We ran MS-PBEl on TaW [Cmme] and found that its D(E) averaged from about 0.2 eV below to about 0.2 eV above E$_{F}$ is 0.672 states/eV per atom and its average electron speed at the Fermi level is 6.024 10⁵ m/s.

We ran r2SCAN+SOC on Zr4PdAg [Cmmm] and found that its D(E) averaged from about 0.2 eV below to about 0.2 eV above E$_{F}$ is 0.494 states/eV per atom.

When Hf$_{2}$CSe [P6$_{3}$/mmc, #194] is calculated with BLYP, the D(E) averaged from about 0.2 eV below to about 0.2 eV above E$_{F}$ is 0.198 states/eV per atom.

When intermetallic ZrNi$_{6}$Al [P4/mmm, #123] (biaxial ε$_{∥}$ = +1.5%, (110) plane) is calculated with LDA, the D(E) averaged from about 0.2 eV below to about 0.2 eV above E$_{F}$ is 0.778 states/eV per atom.